Relaxed structures from a DFT study of interstitial H near the interface of Hf0.5Zr0.5O2/SiO2 on Si(001)

They can include metastable forms and reference structures, such as a clean host or a free molecule. Learned potentials proposed many of the starting structures, and made any amorphous part.

A periodic cell (H5Hf17O130Si122Zr16, net moment 1 μB), relaxed in r2SCAN:
290
Lattice="10.8885 0 0 0 10.8885 0 1.0861 -0.355 38.0228" pbc="T T T"
O 2.86 2.755 0.162
O 8.321 8.136 0.219
Si 4.032 3.886 0.313
Si 9.462 9.295 0.283
Si 1.599 1.755 0.431
Si 2.005 7.067 0.4
Si 4.108 9.403 0.412
Si 7.208 6.991 0.517
Si 7.514 1.821 0.578
Si 9.187 3.598 0.607
Si 2.835 0.07 1.608
Si 0.245 8.171 1.55
Si 8.486 0.045 1.725
Si 5.679 2.805 1.659
Si 3.03 5.486 1.743
Si 5.635 8.218 1.746
Si 8.318 5.402 1.804
Si 0.104 2.786 1.859
Si 4.276 1.396 2.971
Si 9.791 6.813 2.999
Si 1.538 9.553 2.995
Si 7.035 9.594 3.046
Si 1.56 4.177 3.076
Si 4.349 6.828 3.134
Si 9.789 1.317 3.197
Si 6.933 4.123 3.16
Si 5.63 0.046 4.378
Si 8.352 2.724 4.437
Si 2.93 2.753 4.368
Si 0.215 5.509 4.44
Si 2.915 8.211 4.382
Si 8.405 8.184 4.361
Si 0.263 -0.034 4.485
Si 5.651 5.486 4.531
Si 1.61 1.388 5.778
Si 6.983 1.38 5.771
Si 4.253 4.097 5.788
Si 9.734 4.109 5.767
Si 1.572 6.865 5.772
Si 7.062 6.854 5.796
Si 9.739 9.515 5.78
Si 4.287 9.561 5.755
Si 2.951 0.033 7.146
Si 8.365 0.012 7.094
Si 0.215 2.743 7.116
Si 5.636 2.744 7.122
Si 2.912 5.489 7.116
Si 0.206 8.176 7.147
Si 5.662 8.206 7.122
Si 8.393 5.465 7.15
Si 4.316 1.391 8.504
Si 9.716 1.376 8.455
Si 1.563 4.132 8.467
Si 6.995 4.098 8.477
Si 4.295 6.822 8.473
Si 9.745 6.823 8.516
Si 1.571 9.541 8.48
Si 7.032 9.56 8.48
Si 5.697 0.032 9.84
Si 11.054 -0.01 9.803
Si 8.341 2.72 9.824
Si 2.957 2.803 9.806
Si 5.647 5.459 9.841
Si 2.949 8.189 9.834
Si 11.098 5.456 9.856
Si 8.365 8.188 9.852
Si 1.563 1.397 11.031
Si 4.315 4.117 11.247
Si 9.675 4.104 11.158
Si 1.583 6.827 11.192
Si 6.989 6.827 11.199
Si 4.364 9.537 11.167
Si 9.703 9.546 11.235
Si 7.02 1.369 11.256
Si 2.982 0.105 12.342
Si 11.051 2.672 12.377
Si 11.103 8.179 12.543
Si 5.674 2.741 12.628
Si 2.961 5.52 12.58
Si 8.338 5.475 12.55
Si 5.678 8.178 12.615
Si 8.32 -0.033 12.655
Si 1.512 4.045 13.665
Si 1.684 9.62 13.663
Si 4.274 1.322 13.893
Si 9.774 1.344 13.859
Si 9.728 6.829 13.912
Si 7.012 4.128 13.998
Si 4.253 6.903 14.037
Si 6.999 9.494 14.124
Si 2.6 2.512 15.011
Si 10.935 5.189 15.038
Si 0.544 0.189 15.053
Si 8.727 2.973 15.145
Si 3.289 8.791 15.145
Si 5.094 10.416 15.199
Si 5.846 5.743 15.314
Si 8.22 7.856 15.43
O 1.551 1.377 15.569
O 9.847 4.082 15.639
O 7.038 6.776 15.732
H 0.846 5.819 16.112
O 3.043 3.37 16.323
O 11.107 10.175 16.389
O 8.168 2.188 16.465
H 5.35 -0.051 16.607
O 2.491 8.688 16.604
O 5.177 5.347 16.747
O 8.861 8.101 16.932
Si 1.21 9.333 17.377
Si 2.554 3.409 17.863
O 9.975 5.879 17.909
Si 7.89 2.674 17.983
O 6.455 3.429 17.954
O 1.06 4.053 17.991
Si 5.324 4.568 18.148
Si 9.787 7.468 18.111
O 11.243 8.152 18.055
O 2.489 1.901 18.398
O 9.229 3.471 18.449
O 1.736 10.292 18.549
O 3.815 4.138 18.607
Si 10.488 4.496 18.59
O 7.656 1.425 18.944
Si 1.845 0.79 19.346
O 5.936 5.481 19.339
O 9.135 7.706 19.593
O 11.267 1.342 19.847
O 6.698 10.128 19.967
O 10.734 4.715 20.167
Si 7.508 0.609 20.316
O 2.766 0.571 20.635
O 9.044 0.28 20.793
Si 6.384 5.167 20.87
O 7.865 4.593 21.135
Si 10.382 1.072 21.167
Si 9.379 7.962 21.177
Hf 6.133 8.74 21.22
O 5.316 4.123 21.546
O 6.313 6.651 21.534
O 10.466 9.037 21.533
O 6.877 1.412 21.564
O 3.397 5.854 21.728
Zr 9.787 4.517 21.844
O 7.995 8.428 21.911
O 4.22 8.429 21.953
O 10.017 2.421 22.069
O 9.544 6.608 22.105
O 2.883 3.198 22.239
O 1.645 7.772 22.176
O 11.319 0.392 22.323
Si 3.93 4.423 22.296
Si 3.118 7.289 22.419
Hf 2.65 1.05 22.519
O 6.186 9.925 22.729
O 4.491 0.752 23.177
O 11.338 4.822 23.195
Zr 0.688 9.244 23.186
Zr 7.659 6.74 23.347
O 2.529 10.052 23.442
Hf 6.533 0.94 23.467
O 6.429 5.189 23.842
O 1.5 1.987 23.902
O 8.85 4.906 23.932
O 3.87 4.654 23.95
Zr 4.557 9.382 23.995
O 3.433 7.297 24.064
Hf 10.389 1.693 24.153
O 8.301 1.955 24.213
O 5.976 7.756 24.182
Hf 1.885 3.933 24.287
H 4.004 0.869 24.56
O 5.83 2.382 24.731
O 11.471 7.891 24.727
O 10.61 -0.167 24.793
Zr 10.442 6.027 24.826
O 8.805 7.484 24.822
Zr 7.392 3.744 24.991
Hf 5.069 6.13 25.068
O 6.067 10.525 25.134
O 10.925 3.254 25.404
O 3.569 0.894 25.457
O 1.455 5.619 25.492
O 3.653 8.997 25.89
O 2.619 3.287 26.12
O 5.567 4.354 26.113
Hf 2.169 7.47 26.059
Zr 4.469 2.633 26.33
O 6.808 6.347 26.378
O 3.8 6.291 26.622
O 8.598 9.732 26.637
O 9.835 6.004 26.702
O 7.864 3.635 26.938
Hf 8.371 7.634 26.868
Hf 10.464 10.476 26.862
O 1.265 9.196 26.976
O 1.456 0.872 27.064
O 9.915 1.515 27.077
Zr 3.058 10.534 27.069
Zr 6.553 10.483 27.068
Hf 0.88 2.777 27.294
O 4.833 0.994 27.556
O 6.673 8.585 27.78
Zr 6.517 4.985 27.961
O 1.858 6.936 28.126
O 9.98 7.929 28.177
O 7.312 1.095 28.272
O 4.887 3.537 28.343
O 10.325 3.931 28.32
Hf 8.819 2.501 28.445
O 2.193 3.831 28.506
Zr 3.283 5.555 28.579
O 8.062 6.143 28.656
Hf 9.981 5.879 28.885
O 5.196 6.347 28.987
O 2.748 9.747 29.035
O 10.568 10.386 28.963
Zr 11.688 8.57 29.107
Zr 5.669 1.841 29.354
O 0.894 1.922 29.518
O 7.252 3.477 29.495
Hf 5.768 8.265 29.538
O 5.46 10.452 29.75
O 3.755 1.512 30.02
O 11.097 6.957 30.268
O 9.21 1.909 30.365
Hf 2.365 2.971 30.357
O 2.984 5.131 30.497
O 7.358 8.13 30.557
Hf 3.634 10.38 30.65
Zr 10.855 0.53 30.702
O 9.544 4.72 30.857
O 4.4 8.483 31.034
O 11.742 9.412 31.03
O 5.824 2.587 31.383
Zr 7.915 3.3 31.512
O 1.982 0.899 31.723
O 1.049 3.752 31.756
Si 10.57 4.554 32.082
Si 7.698 8.438 32.1
O 3.47 3.387 32.233
O 7.075 5.02 32.182
Hf 11.153 7.902 32.275
O 9.869 0.183 32.441
O 2.387 7.264 32.397
O 9.165 7.901 32.377
O 7.458 10.008 32.386
Zr 2.51 5.229 32.589
Si 4.825 2.645 32.664
O 7.771 1.76 32.753
O 11.209 5.856 32.777
O 3.228 9.88 32.819
Si 8.379 0.299 33.041
O 4.289 1.151 33.044
O 6.492 7.663 32.963
Si 2.768 0.519 33.114
O 4.729 5.993 33.087
Hf 4.057 7.995 33.103
O 9.761 3.622 33.178
Si 6.375 5.993 33.234
O 5.439 3.381 33.984
O 11.209 8.761 34.063
O 1.935 0.811 34.431
O 2.43 5.243 34.552
O 7.193 5.85 34.636
O 8.199 0.094 34.657
Si 9.979 3.464 34.836
O 3.404 7.661 34.958
O 11.505 2.912 35.176
O 8.785 2.532 35.363
O 9.643 4.937 35.399
O 9.26 7.495 35.362
O 3.477 2.594 35.45
Si 5.102 2.856 35.504
Si 10.753 8.176 35.483
Si 1.954 1.992 35.551
Si 8.494 6.085 35.59
Si 2.432 6.495 35.574
Si 7.789 1.279 35.673
O 6.182 1.626 35.66
O 11.815 7.019 35.873
O 5.431 3.871 36.738
O 10.799 9.271 36.714
O 1.863 1.298 37.014
O 2.864 5.906 37.027
O 7.871 6.016 37.089
O 8.153 0.805 37.165
H 5.84 9.61 37.219
H 10.763 3.669 37.304
O 4.11 7.909 37.975

A periodic cell (H5Hf17O130Si122Zr16, charge -1), relaxed in r2SCAN:
290
Lattice="10.8885 0 0 0 10.8885 0 1.0861 -0.355 38.0228" pbc="T T T"
O 2.876 2.742 0.172
O 8.338 8.126 0.223
Si 4.053 3.87 0.299
Si 9.48 9.283 0.268
Si 1.611 1.745 0.429
Si 2.026 7.062 0.387
Si 4.129 9.403 0.438
Si 7.221 6.981 0.506
Si 7.53 1.81 0.577
Si 9.204 3.589 0.617
Si 2.847 0.065 1.63
Si 0.262 8.16 1.552
Si 8.504 0.031 1.725
Si 5.695 2.793 1.666
Si 3.048 5.475 1.735
Si 8.328 5.394 1.81
Si 5.656 8.204 1.76
Si 0.121 2.773 1.869
Si 4.293 1.389 2.992
Si 9.806 6.804 3.01
Si 1.55 9.539 3.013
Si 1.582 4.167 3.086
Si 4.363 6.812 3.145
Si 7.057 9.582 3.062
Si 9.803 1.302 3.209
Si 6.948 4.112 3.175
Si 5.649 0.034 4.4
Si 2.948 2.746 4.394
Si 2.931 8.196 4.403
Si 8.425 8.174 4.385
Si 8.369 2.712 4.458
Si 0.234 5.497 4.456
Si 0.276 10.843 4.509
Si 5.665 5.474 4.551
Si 1.626 1.377 5.806
Si 7.001 1.367 5.802
Si 4.271 4.087 5.822
Si 9.754 4.096 5.793
Si 1.589 6.85 5.801
Si 7.078 6.842 5.823
Si 4.305 9.548 5.782
Si 9.755 9.503 5.815
Si 8.381 -0.001 7.136
Si 2.97 0.021 7.179
Si 0.233 2.731 7.153
Si 5.655 2.733 7.159
Si 2.928 5.476 7.157
Si 8.411 5.452 7.183
Si 0.224 8.161 7.184
Si 5.68 8.194 7.159
Si 4.333 1.38 8.546
Si 9.735 1.363 8.502
Si 1.58 4.116 8.516
Si 7.018 4.084 8.521
Si 4.314 6.811 8.518
Si 1.589 9.53 8.521
Si 7.047 9.547 8.529
Si 9.764 6.807 8.559
Si 5.711 0.025 9.894
Si 11.074 -0.023 9.855
Si 8.363 2.708 9.879
Si 2.974 2.783 9.861
Si 5.668 5.445 9.889
Si 11.113 5.44 9.912
Si 2.967 8.182 9.883
Si 8.385 8.172 9.903
Si 1.581 1.379 11.099
Si 9.697 4.082 11.23
Si 1.601 6.817 11.245
Si 4.372 9.536 11.227
Si 7.041 1.359 11.318
Si 4.338 4.1 11.302
Si 7.012 6.809 11.256
Si 9.722 9.53 11.293
Si 2.987 0.089 12.433
Si 11.076 2.648 12.46
Si 2.982 5.509 12.631
Si 8.353 5.453 12.624
Si 11.122 8.164 12.61
Si 8.342 -0.046 12.721
Si 5.695 2.728 12.7
Si 5.699 8.176 12.658
Si 1.542 4.038 13.734
Si 1.69 9.598 13.764
Si 4.291 1.313 13.976
Si 9.802 1.309 13.952
Si 9.748 6.811 13.979
Si 7.029 4.11 14.089
Si 4.279 6.906 14.072
Si 7.015 9.477 14.186
Si 2.625 2.52 15.107
Si 10.958 5.172 15.114
Si 0.575 0.163 15.189
Si 8.75 2.937 15.236
Si 3.295 8.752 15.238
Si 5.105 10.391 15.275
Si 5.859 5.762 15.371
Si 8.254 7.851 15.505
O 1.573 1.38 15.621
O 9.871 4.057 15.691
O 7.071 6.768 15.803
H 0.879 5.79 16.184
O 3.01 3.343 16.449
O 8.219 2.133 16.552
O 11.229 10.222 16.581
H 5.382 -0.073 16.676
O 2.494 8.595 16.684
O 5.099 5.434 16.773
O 8.921 8.141 16.977
Si 1.315 9.333 17.556
O 6.402 3.47 17.773
O 10.014 5.935 17.939
Si 7.817 2.701 18.027
Si 2.53 3.387 18.003
O 1.007 3.982 18.11
Si 5.295 4.591 18.14
Si 9.793 7.516 18.221
O 11.245 8.236 18.246
O 9.123 3.564 18.483
O 2.601 1.902 18.603
O 3.796 4.201 18.661
Si 10.438 4.537 18.682
O 2.057 10.23 18.67
O 7.365 1.511 18.998
O 6.022 5.425 19.316
Si 2.022 0.721 19.537
O 9.029 7.735 19.648
O 11.378 1.089 19.854
O 6.487 10.038 19.932
Si 7.469 0.445 20.206
O 10.687 4.877 20.221
O 9.037 0.026 20.266
O 2.9 0.597 20.883
Si 10.154 1.04 20.904
Si 6.323 5.212 20.892
O 9.476 2.478 21.113
Si 9.215 8.031 21.243
O 7.767 4.778 21.433
Hf 5.913 8.844 21.375
O 5.211 4.169 21.495
O 6.176 6.731 21.478
O 10.354 9.048 21.575
O 7.087 1.032 21.657
O 3.181 5.747 21.768
Zr 9.856 4.334 21.912
O 4.072 8.261 21.981
O 7.808 8.576 21.992
O 9.392 6.669 22.147
O 1.518 7.799 22.194
O 10.737 0.468 22.348
O 2.836 3.085 22.295
Si 3.839 4.359 22.307
Si 2.939 7.193 22.452
O 5.209 10.395 22.611
Hf 3.278 1.019 22.769
O 11.132 2.989 22.88
Zr 11.531 9.356 23.144
O 11.43 5.297 23.183
Zr 7.573 6.558 23.208
O 2.537 10.063 23.32
Hf 6.583 0.85 23.558
O 4.952 2.01 23.595
H 1.852 1.633 23.946
O 3.801 4.592 23.949
O 6.446 5.01 23.904
Hf 10.365 1.601 24.035
O 8.407 2.005 23.954
O 8.911 4.841 23.984
O 5.83 7.61 24.031
Hf 1.642 3.869 24.146
O 3.275 7.21 24.123
Zr 4.403 9.197 24.181
Zr 10.397 6.198 24.693
O 11.463 7.967 24.731
O 10.774 -0.232 24.824
O 8.607 7.46 24.773
O 6.291 10.142 24.864
Hf 5.014 5.959 25.035
O 3.778 0.334 25.118
Zr 7.522 3.645 25.063
O 11.061 3.023 25.378
O 6.61 1.695 25.559
O 1.302 5.518 25.565
Zr 4.504 2.285 25.723
O 2.676 3.027 25.924
O 5.593 4.05 26.027
Hf 2.111 7.319 26.074
O 3.71 8.773 26.097
O 6.653 6.335 26.399
O 8.633 9.788 26.522
O 3.744 6.06 26.581
O 9.744 6.094 26.644
Zr 6.848 -0.188 26.76
Hf 8.277 7.615 26.784
Hf 10.551 10.43 26.839
O 1.491 0.791 26.975
O 8.008 3.785 26.972
O 1.301 9.14 26.97
Zr 3.065 10.498 26.979
O 9.936 1.465 27.115
Hf 0.981 2.733 27.247
O 4.714 0.974 27.404
O 6.507 8.878 27.621
Zr 6.5 4.967 27.958
O 1.86 6.879 28.137
O 9.963 8.011 28.085
O 7.296 1.165 28.233
O 10.407 3.964 28.254
Hf 8.901 2.538 28.442
O 2.288 3.785 28.409
O 4.909 3.732 28.571
Zr 3.366 5.521 28.575
O 8.029 6.214 28.618
Hf 9.966 5.923 28.759
O 5.208 6.468 28.936
O 2.809 9.717 28.971
O 10.634 10.383 28.955
Zr 11.716 8.551 29.065
Zr 5.616 1.914 29.252
O 0.924 1.914 29.455
O 7.309 3.484 29.476
Hf 5.791 8.389 29.456
O 5.42 10.514 29.738
O 3.74 1.529 29.982
O 11.029 6.979 30.209
O 9.259 1.894 30.348
Hf 2.376 2.994 30.297
O 2.889 5.133 30.478
O 7.394 8.243 30.464
Hf 3.621 10.392 30.609
Zr 10.895 0.526 30.675
O 9.552 4.676 30.829
O 4.446 8.51 31.001
O 0.928 9.392 30.998
O 5.854 2.533 31.34
Zr 7.93 3.276 31.475
O 1.989 0.891 31.707
O 1.06 3.697 31.756
Si 10.585 4.523 32.044
Si 7.713 8.451 32.03
O 3.516 3.399 32.173
O 7.086 4.984 32.168
Hf 11.161 7.888 32.217
O 9.172 7.899 32.32
O 9.889 0.137 32.402
O 2.402 7.247 32.354
O 7.461 10.001 32.403
Si 4.85 2.628 32.614
Zr 2.518 5.207 32.564
O 7.814 1.751 32.75
O 11.229 5.841 32.715
O 3.236 9.87 32.809
O 6.515 7.639 32.868
Si 8.41 0.284 33.024
O 4.289 1.153 33.027
Hf 4.072 7.987 33.036
Si 2.776 0.507 33.094
O 4.746 5.983 33.064
O 9.786 3.621 33.177
Si 6.393 5.986 33.192
O 5.454 3.355 33.952
O 11.216 8.734 34.027
O 1.947 0.809 34.417
O 2.438 5.24 34.538
O 7.207 5.869 34.608
O 8.257 0.092 34.651
Si 10.002 3.467 34.824
O 3.43 7.661 34.919
O 11.525 2.911 35.185
O 8.813 2.536 35.371
O 3.5 2.578 35.448
O 9.656 4.937 35.397
O 9.277 7.493 35.356
Si 1.973 1.984 35.54
Si 5.127 2.835 35.472
Si 2.461 6.503 35.543
Si 10.774 8.168 35.455
O 6.213 1.611 35.638
Si 8.504 6.086 35.569
Si 7.824 1.274 35.657
O 11.844 7.024 35.864
O 5.453 3.84 36.724
O 10.813 9.259 36.7
O 1.884 1.29 37.009
O 2.898 5.921 37.006
O 7.881 6.018 37.075
O 8.17 0.805 37.16
H 10.784 3.663 37.318
H 5.867 9.62 37.252
O 4.132 7.913 37.99

A periodic cell (H5Hf17O130Si122Zr16, charge +1), relaxed in HSE06:
290
Lattice="10.8885 0 0 0 10.8885 0 1.0861 -0.355 38.0228" pbc="T T T"
O 2.855 2.714 0.154
O 8.32 8.101 0.222
Si 4.024 3.845 0.319
Si 9.456 9.26 0.304
Si 1.598 1.718 0.445
Si 1.998 7.042 0.417
Si 4.097 9.372 0.428
Si 7.204 6.964 0.531
Si 7.507 1.793 0.602
Si 9.174 3.565 0.633
Si 2.83 0.04 1.626
Si 0.239 8.143 1.57
Si 8.477 0.011 1.737
Si 5.669 2.775 1.673
Si 3.025 5.453 1.745
Si 8.311 5.376 1.819
Si 5.629 8.189 1.754
Si 0.102 2.756 1.865
Si 4.268 1.369 2.985
Si 9.784 6.787 3.012
Si 1.531 9.528 3.009
Si 1.555 4.15 3.082
Si 4.345 6.796 3.139
Si 7.027 9.565 3.057
Si 9.785 1.288 3.201
Si 6.924 4.098 3.169
Si 5.627 0.022 4.385
Si 2.925 2.731 4.375
Si 8.349 2.7 4.436
Si 0.213 5.484 4.445
Si 2.914 8.185 4.384
Si 8.401 8.16 4.37
Si 5.646 5.462 4.539
Si 0.259 10.832 4.495
Si 1.606 1.368 5.784
Si 6.98 1.359 5.772
Si 4.248 4.075 5.794
Si 9.73 4.085 5.767
Si 1.569 6.843 5.774
Si 7.058 6.832 5.801
Si 4.284 9.538 5.757
Si 9.735 9.494 5.786
Si 2.951 0.013 7.146
Si 8.364 -0.004 7.094
Si 0.213 2.725 7.116
Si 5.635 2.724 7.121
Si 8.393 5.445 7.15
Si 2.911 5.471 7.117
Si 0.206 8.156 7.146
Si 5.661 8.188 7.123
Si 4.315 1.373 8.503
Si 9.714 1.36 8.453
Si 1.561 4.116 8.463
Si 6.995 4.079 8.474
Si 4.294 6.807 8.471
Si 9.746 6.806 8.513
Si 1.571 9.524 8.477
Si 7.031 9.545 8.476
Si 5.699 0.018 9.836
Si 11.056 -0.024 9.795
Si 8.342 2.706 9.821
Si 2.957 2.79 9.799
Si 5.649 5.445 9.832
Si 2.952 8.177 9.832
Si 8.367 8.176 9.844
Si 11.102 5.443 9.852
Si 1.563 1.384 11.02
Si 9.678 4.094 11.149
Si 4.316 4.106 11.236
Si 1.586 6.816 11.187
Si 6.989 6.818 11.185
Si 4.367 9.525 11.164
Si 9.705 9.535 11.226
Si 7.022 1.357 11.251
Si 2.986 0.1 12.332
Si 11.054 2.66 12.364
Si 8.344 5.474 12.532
Si 11.106 8.171 12.532
Si 8.325 -0.045 12.645
Si 5.675 2.733 12.614
Si 2.968 5.512 12.57
Si 5.685 8.165 12.607
Si 1.517 4.036 13.647
Si 1.688 9.614 13.649
Si 9.776 1.337 13.849
Si 4.277 1.319 13.881
Si 9.729 6.825 13.901
Si 7.015 4.13 13.97
Si 4.261 6.894 14.03
Si 7.009 9.48 14.111
Si 0.553 0.188 15.035
Si 2.601 2.509 14.999
Si 10.935 5.178 15.013
Si 8.726 2.979 15.117
Si 3.301 8.79 15.123
Si 5.104 10.408 15.172
Si 5.863 5.739 15.301
Si 8.228 7.85 15.431
O 1.555 1.375 15.554
O 9.846 4.079 15.619
O 7.048 6.771 15.73
H 0.837 5.794 16.101
O 3.024 3.37 16.321
O 8.15 2.223 16.449
O 11.125 10.179 16.379
H 5.357 -0.069 16.583
O 2.518 8.705 16.594
O 5.214 5.322 16.741
O 8.867 8.089 16.944
Si 1.23 9.338 17.354
Si 2.563 3.414 17.861
O 9.992 5.883 17.926
Si 7.902 2.679 17.969
O 6.473 3.433 18.025
O 1.075 4.062 18.038
O 11.269 8.153 18.034
Si 9.816 7.474 18.108
Si 5.338 4.573 18.151
O 2.501 1.91 18.41
O 9.238 3.469 18.458
O 1.736 10.292 18.547
O 3.827 4.141 18.6
Si 10.493 4.499 18.595
O 7.69 1.403 18.906
Si 1.851 0.788 19.331
O 5.925 5.502 19.351
O 9.215 7.71 19.62
O 11.278 1.343 19.851
O 6.689 10.156 20.007
O 10.691 4.722 20.186
Si 7.52 0.633 20.293
O 2.76 0.573 20.633
O 9.046 0.316 20.808
Si 6.33 5.231 20.892
Si 10.385 1.107 21.159
O 7.822 4.725 21.244
Si 9.395 7.967 21.202
Hf 6.106 8.792 21.27
O 6.893 1.47 21.525
O 5.267 4.183 21.569
O 6.2 6.703 21.568
O 10.415 9.087 21.621
O 3.374 5.953 21.787
Zr 9.766 4.56 21.852
O 7.97 8.371 21.885
O 10.022 2.464 22.058
O 4.208 8.544 22.052
O 9.589 6.641 22.175
O 1.647 7.87 22.212
O 2.854 3.27 22.29
Si 3.894 4.509 22.324
O 11.302 0.456 22.355
Hf 2.718 1.097 22.495
Si 3.115 7.389 22.485
O 6.255 9.942 22.809
O 4.533 0.738 23.091
O 11.301 4.804 23.244
Zr 0.676 9.309 23.211
Zr 7.615 6.748 23.336
Hf 6.528 0.991 23.406
O 2.512 10.135 23.497
O 6.411 5.214 23.888
O 1.579 1.953 23.977
O 3.839 4.734 23.973
O 8.828 4.932 23.964
Hf 10.403 1.718 24.104
O 3.395 7.385 24.138
Zr 4.53 9.56 24.052
O 8.317 1.999 24.22
O 5.963 7.776 24.216
Hf 1.886 3.953 24.323
O 5.843 2.407 24.723
O 11.447 7.924 24.736
O 10.578 -0.132 24.8
Zr 10.422 6.072 24.802
O 8.755 7.473 24.843
Zr 7.385 3.771 24.999
H 2.671 1.118 25.073
Hf 5.056 6.169 25.1
O 6.083 10.605 25.162
O 10.961 3.219 25.421
O 3.509 0.819 25.472
O 1.419 5.637 25.515
Hf 2.165 7.496 26.046
O 3.686 9.063 26.011
O 2.681 3.221 26.112
O 5.527 4.344 26.139
Zr 4.522 2.546 26.312
O 6.754 6.338 26.439
O 3.761 6.31 26.645
O 8.591 9.717 26.644
O 9.799 6.026 26.692
O 7.848 3.642 26.946
Hf 8.338 7.562 26.867
Hf 10.48 10.5 26.863
O 1.422 0.851 27.011
O 1.24 9.2 26.996
Zr 6.724 10.482 27.005
O 9.917 1.519 27.128
Zr 2.983 10.535 27.162
Hf 0.876 2.785 27.308
O 4.838 0.783 27.514
O 6.489 8.677 27.74
Zr 6.478 4.918 27.972
O 1.829 6.972 28.134
O 7.314 1.085 28.228
O 9.917 7.913 28.215
O 4.957 3.334 28.29
O 10.327 3.945 28.31
Hf 8.822 2.526 28.465
O 2.219 3.847 28.474
Zr 3.215 5.61 28.587
O 8.012 6.124 28.646
Hf 9.937 5.878 28.91
O 5.164 6.298 28.993
O 10.568 10.381 28.955
Zr 11.63 8.555 29.125
O 2.735 9.714 29.072
Zr 5.669 1.739 29.378
O 0.912 1.915 29.484
O 7.243 3.44 29.515
Hf 5.766 8.21 29.581
O 5.453 10.42 29.797
O 3.738 1.471 29.981
Hf 2.377 2.973 30.337
O 11.082 6.932 30.258
O 9.223 1.89 30.352
O 2.96 5.111 30.486
O 7.379 8.12 30.549
Zr 10.856 0.522 30.7
Hf 3.635 10.355 30.689
O 9.538 4.683 30.862
O 4.404 8.448 31.036
O 11.684 9.383 31.024
O 5.82 2.512 31.37
Zr 7.906 3.269 31.529
O 1.966 0.848 31.708
O 1.055 3.713 31.74
Si 10.576 4.51 32.08
Si 7.717 8.399 32.105
O 3.484 3.366 32.194
O 7.057 4.963 32.195
Hf 11.158 7.868 32.301
O 9.874 0.171 32.412
O 2.395 7.223 32.401
O 9.172 7.841 32.364
O 7.486 9.963 32.399
Zr 2.512 5.194 32.602
O 7.779 1.719 32.724
Si 4.814 2.596 32.651
O 11.23 5.814 32.751
O 3.205 9.838 32.812
O 6.501 7.617 32.939
Si 8.394 0.269 33.045
O 4.255 1.1 32.988
Si 2.736 0.476 33.114
O 4.734 5.968 33.096
Hf 4.054 7.953 33.135
O 9.771 3.589 33.177
Si 6.379 5.955 33.245
O 5.421 3.315 33.972
O 11.184 8.734 34.069
O 1.912 0.779 34.424
O 2.437 5.229 34.543
O 7.197 5.827 34.638
O 8.22 0.076 34.654
Si 9.984 3.433 34.847
O 3.402 7.631 34.964
O 11.508 2.879 35.179
O 8.784 2.501 35.343
O 3.474 2.533 35.428
O 9.636 4.906 35.391
O 9.257 7.461 35.361
Si 5.098 2.799 35.507
Si 10.742 8.148 35.501
O 6.188 1.579 35.637
Si 1.948 1.948 35.565
Si 8.493 6.055 35.607
Si 2.428 6.467 35.589
Si 7.798 1.251 35.683
O 11.811 6.988 35.846
O 5.424 3.812 36.733
O 10.801 9.23 36.728
O 1.868 1.253 37.016
O 2.851 5.889 37.035
O 7.872 5.988 37.096
O 8.156 0.797 37.171
H 5.822 9.58 37.23
H 10.722 3.62 37.314
O 4.097 7.883 37.985
